DFT (r2SCAN) gives SnPb6Te7 [R-3m] (remark: without LO-TO splitting) a highest zone-center phonon frequency of 126 cm-1.
hybrid DFT (HSE06) gives NiAs-type TiSe [P63/mmc] (+1% biaxial strain in the (11-20) plane) (remark: doubtful) a mean Fermi velocity of 3.259 10⁵ m/s.
hybrid DFT (HSE06) predicts that WGeSi [F222] has a density of states within about 0.2 eV of the Fermi level of 0.304 states/eV per atom.
B1WC predicts that Zn3CdSTe3 [R3m] has a calculated smallest direct gap of 1.768 eV.
PET-OMAD-S (machine-learned potential) gives CsLiZnTe2 [I-4m2] (remark: without LO-TO splitting) a highest zone-center phonon frequency of 333 cm-1.
hybrid DFT (HSE06) gives GaSbO4 [P2/c] a volume of 11 Å³/atom.
HISS gives LiAuY [Cm] a density of states within about 0.4 eV of the Fermi level of 0.557 states/eV per atom.
MACE-MPA-0 (machine-learned potential) predicts that Co2WTa3 [Fmm2] (-0.75% (001) biaxial strain) has a lowest optical phonon at the zone centre (negative if imaginary) of 90.22 cm⁻¹.
Stillinger-Weber (force field) gives Zn3CdSSeTe2 [Cm] a volume of 26 Å³/atom.
DFT (PBEsol) predicts that PdCu2Sn4 [R-3m] has a bulk modulus of 90 GPa.
rVV10 predicts that I2Br [C2] (uniaxial strain ε = +2% along [010]) has a volume of 39 Å³/atom.
SevenNet-l3i5 (machine-learned potential) gives LiScSTe [Cc] a lowest optical phonon at the zone centre (negative if imaginary) of 56.14 cm⁻¹.
DFT (PBEsol) gives NbAu3SeS2Te [Cm] (remark: doubtful) a static dielectric constant of 10.
DFT (PBEsol) predicts that NaICl6 [R-3] (remark: doubtful) has a density of 2.741 g/cm³, a lattice constant a of 6.495 Å and a lattice constant c of 18.04 Å.
DFT (r2SCAN) predicts that pyrochlore Ti2Lu2O7 (uniaxial strain ε = +1% along [001]) has a lowest optical phonon at the zone centre (negative if imaginary) of -25.03 cm⁻¹, a mean electronic relative permittivity of 5.477, a long-wavelength refractive index (mean over directions) of 2.340 and a birefringence (extraordinary less ordinary index) of 0.011.
DFT (LDA) predicts that WC-type ZrS [P-6m2] (+1% (10-10) biaxial strain) has a density of states within about 0.2 eV of the Fermi level of 0.121 states/eV per atom, an energy relative to the unstrained cell of 2.864 meV/atom and a mean in-plane stress, positive in tension of 2.840 GPa.
DFT (r2SCAN) gives Ir2TaTi [Pm] a phonon-limited resistivity at 300 K of 35 μΩ cm.
DFT (r2SCAN) predicts that RhRu [Pmma] has an electron-phonon coupling constant λ of 0.551 and an electrons' mean free path at 300 K of 5.408 nm.
PET-OMAD-S (machine-learned potential) predicts that Ga3BP4 [Pmm2] has a bulk modulus of 93 GPa.
PET-OMat-S (machine-learned potential) gives Al2AgTi [P4mm] an elastic constant C44 of 38.64 GPa, a Poisson's ratio (Hill average) of 0.370, a longitudinal speed of sound in a polycrystal of 5.157 km/s, a transverse speed of sound in a polycrystal of 2.342 km/s and an elastic Debye temperature of 307.8 K.
PET-OMat-S (machine-learned potential) predicts that Ga2IrSc [Cmcm] (uniaxial strain ε = -3% along [010]) has a volume of 17 Å³/atom.
DFT (r2SCAN) predicts that Sn2VTiO8 [Immm] has a lowest optical phonon at the zone centre (negative if imaginary) of -42.83 cm⁻¹.
DFT (PBEsol) predicts that AlHf4 [I4/m] has a resistivity times mean free path, ρλ (in the basal plane) of 12.03 10⁻¹⁶ Ω m², a resistivity times mean free path, ρλ (along c) of 11.13 10⁻¹⁶ Ω m², a Poisson's ratio (Hill average) of 0.293, a longitudinal speed of sound in a polycrystal of 3.855 km/s, a transverse speed of sound in a polycrystal of 2.086 km/s and an elastic Debye temperature of 254.2 K.
HSE06+D3 predicts that SiTe2 [Ibam] (remark: doubtful: two programs disagree under rVV10) has a lattice constant b of 10.04 Å.
DFT (r2SCAN) predicts that B19 IrW (-1.5% (010) biaxial strain) has a density of states within about 0.2 eV of the Fermi level of 0.573 states/eV per atom, a mean Fermi velocity of 6.115 10⁵ m/s, an energy relative to the unstrained cell of 16.58 meV/atom and a mean in-plane stress, positive in tension of -12.34 GPa.
DFT (PBEsol) gives CeTeH [P63/mmc] a formation energy of -1.1 eV/atom.
DFT (PBEsol) gives In4As3Bi [Amm2] a density of 6.083 g/cm³, a mean distance to the nearest neighbour of 2.671 Å, a lattice constant a of 4.405 Å, a lattice constant b of 8.840 Å, a lattice constant c of 12.52 Å and a mean distance from the In site to its 4 nearest neighbours of 2.707 Å.
SevenNet-l3i5 (machine-learned potential) predicts that Na2RbGd3S6 [C2/m] has a shear modulus (Hill average) of 22.27 GPa, a Young's modulus (Hill average) of 56.88 GPa, a Poisson's ratio (Hill average) of 0.277, a longitudinal speed of sound in a polycrystal of 4.096 km/s, a transverse speed of sound in a polycrystal of 2.275 km/s and an elastic Debye temperature of 256.0 K.
DFT (PBEsol) predicts that NiIrBa2O6 [Fm-3m] (+1% (001) biaxial strain) has a volume of 13 Å³/atom.
r2SCAN+D3(BJ) gives TaSn2Se4Te2 [C2/m] a formation energy of -0.4 eV/atom.
DD-RSH-CAM predicts that half-Heusler GaPtTa (uniaxial strain ε = -1% along [110]) has a calculated band gap of 1.0 eV.
DFT (r2SCAN) gives Ca2KRbSb2 [P4mm] a volume of 40 Å³/atom.